First-principles data

When a free-standing 2D crystal of HfSSe [Cm, no. 8] (2 ML) is calculated with PBE+D3(BJ), the calculated smallest direct gap is 0.855 eV.
When DyTaO4 [P2/c] is calculated with PBEsol (remark: not the ground state; doubtful: the cells may be in different spin or electronic states, so their differences needn't come from the stated change), the energy of formation is -3.3 eV/atom.
We ran HSE03 on SiC (11-20) [P-6m2, no. 187] (film 10.8 angstroms in thickness) and found that its calculated smallest direct gap is 1.702 eV. In the lab, bulk SiC (cubic, F-43m) shows a smallest direct gap of 6.0 eV (300 K).
When the (10-10) surface of LiC6 [P6/mmm] (3.7 Å film) is calculated with PET-OMat-S (machine-learned potential), the surface energy is 3.6 J/m2.
We ran r2SCAN on the (11-20) surface of α-AgGaO2 [R-3m] (9.0 Å film) and found that its electron affinity is 4.3 eV.
When a free-standing 2D crystal of HfSe2 is calculated with r2SCAN+rVV10, the ionization energy is 5.9 eV.
We ran PBEsol on InGaTe2 (11-20) [R-3m, no. 166] (film 8.4 angstroms in thickness) and found that its mean distance to the nearest neighbour is 2.795 Å, its distance between the film's outermost nuclei is 6.910 Å and its shortest distance between two atoms is 2.677 Å.
When Cd substituting for Ga (site 3 of 3) in Ga3Al4P7 [R3m] (1 in 9) is calculated with LDA, the calculated widest gap near the Fermi level is 1.114 eV and the calculated gap between filled and empty levels is 0.000 eV.
We ran LDA on CaBe2As2 (11-20) [P-3m1, no. 164] (film 7.6 angstroms in thickness) and found that its mean distance to the nearest neighbour is 2.337 Å, its distance between the film's outermost nuclei is 5.901 Å and its shortest distance between two atoms is 2.163 Å.
When Sn2GeSi5 [P1] is calculated with PBE (remark: doubtful: the gap is so narrow that the bands may be crossed or inverted), the calculated band gap is 0.0 eV.
When β-Si3N4 (0001) (film 5.9 angstroms in thickness) is calculated with PBE+D3, the ionization energy is 6.0 eV.
When half-Heusler ZrPdSn (110) (film 8.9 angstroms in thickness) is calculated with PBEsol, the mean distance to the nearest neighbour is 2.660 Å, the distance between the film's outermost nuclei is 6.998 Å and the shortest distance between two atoms is 2.607 Å.